tetragonal SrHCl(001)/tetragonal La₂O₂Te(101); r2SCAN+rVV10; work of separation: 0.328 J/m^2; shortest interfacial contact distance: 3.05 angstrom; dipole potential step across the interface: 0.220 eV
C2/c SrSiO3(11-1) on I4122 CdAs2(110); r2SCAN+rVV10 with HSE06 band edges; band offset VBM(SrSiO₃) − VBM(CdAs₂): -3.89 eV; band offset CBM(SrSiO₃) − CBM(CdAs₂): 1.66 eV
cubic Ar(100) with a cubic FeCo(110) overlayer; r2SCAN+rVV10 with HSE06 band edges (remark: this method failed a lab check: a barrier's change between two metals on one substrate); electron Schottky barrier: 4.12 eV; hole Schottky barrier: 6.29 eV
tetragonal CuGaS₂(103)/orthorhombic FeP₂(010); r2SCAN+rVV10; work of separation: 1.20 J/m^2; shortest interfacial contact distance: 2.17 angstrom; dipole potential step across the interface: 0.171 eV
1L-WSe₂/1L-MoSi₂N₄; r2SCAN+rVV10 with HSE06 band edges (remark: this method failed a lab check: barrier for holes); band offset VBM(MoSi₂N₄) − VBM(WSe₂): -0.770 eV
orthorhombic GeSe(100)/trigonal Pr₂O₃(0001), coincidence cell 2; r2SCAN+rVV10; work of separation: 0.531 J/m^2; shortest interfacial contact distance: 1.94 angstrom; dipole potential step across the interface: 0.658 eV
V(110) on Sr2TiO4(001) (K2NiF4 structure); r2SCAN+rVV10; interfacial distance: 2.25 angstrom
L12 Ni₃Si(100)/columbite MgNb₂O₆(110), coincidence cell 4; r2SCAN+rVV10 (remark: this method failed a lab check: work of separation); work of separation: 1.72 J/m^2